Simulation summary

Task: estimate the DFT (PBEsol) result for BaScAgSe3 (space group P21/m) (+1.6% biaxial strain in the (001) plane).
Answer: volume 25.4 Å³ per atom

Q: What does MACE-MPA-0 (machine-learned potential) give for Ta5VAu2 (space group P-4m2)?
A: The bulk modulus is 198 GPa.

Q: What does HSE06 hybrid DFT give for TiWMoCo (space group Imm2)?
A: The density of states within about 0.2 eV of the Fermi level is 0.564 states/eV per atom, the spin polarisation near the Fermi level is 28.21 % and the largest spin moment on one atom is 1.938 μB.

Q: What does DFT (PBEsol) give for LaYNi4Ga2 (space group P-6m2) (+2.4% biaxial strain in the (0001) plane)?
A: The density of states within about 0.2 eV of the Fermi level is 0.605 states/eV per atom, the energy relative to the unstrained cell is 12.44 meV/atom and the mean in-plane stress, positive in tension is 5.014 GPa.